* Sc$_{2}$ZrS$_{4}$ [P4/mmm, #123]: r²SCAN integrated solar absorptance A$_{sol}$ of an optically flat surface 54 %, plasmonic figure of merit −ε′/ε″ at 633 nm 0.00, R at 633 nm 17 %, daylight transmittance at a film thickness of 10 nm 68 %, ΔR between polarizations at 633 nm 4 points, mean interband contribution to Im ε between 800 and 2500 nm 1.8
* calcium hexafluorosilicate [R$\bar{3}$, #148]: r²SCAN clamped-ion dielectric permittivity ε(∞) 1.88, frequency of the lowest-lying optic mode at the zone centre 80 cm-1, max. Gamma-point phonon frequency (incl. LO/TO splitting) 847 cm-1
* rubidium hexafluorohafnate [P$\bar{3}$m1, #164]: r²SCAN+rVV10 net magnetic moment μ 0.00 μB per atom
* Au3N [Pm-3m]: r²SCAN mean atomic volume 19.6 A^3/atom
* antimony telluroiodide [C2/m, #12]: HSE06 calculated energy band gap 1.20 eV [observed: SbTeI (phase not stated): optical gap 1.28 eV (in the basal plane, light polarised E perpendicular to c)]
* YbClF [P4/nmm, #129]: r²SCAN mean atomic volume 17.2 A^3/atom
* CeTh$_{2}$O$_{6}$ [I4/mmm, #139], temperature: 300: PBEsol lattice thermal conductivity along the most conductive direction at 300 K from the Boltzmann transport equation with PBEsol 11.64 W m-1 K-1, smallest eigenvalue of κ$_{lat}$ (PBEsol, phonon BTE, T = 300 K) 8.42 W m-1 K-1, κ$_{L}$,max/κ$_{L}$,min at 300 K from the PBEsol phonon BTE 1.38, average κ$_{L}$ at 300 K without isotope scattering (PBEsol, phonon BTE) 10.57 W m-1 K-1, PBEsol-BTE average phonon linewidth normalized by frequency at 300 K 2.1 %, relative contribution of phonon coherences to the lattice thermal conductivity at 300 K (BTE, PBEsol) 6 %
* rubidium hexatitanate [C2/m, #12]: r²SCAN, on the structure from r²SCAN, of the electrons alone, at long wavelengths n (r²SCAN) 1.927, r2SCAN birefringence 0.438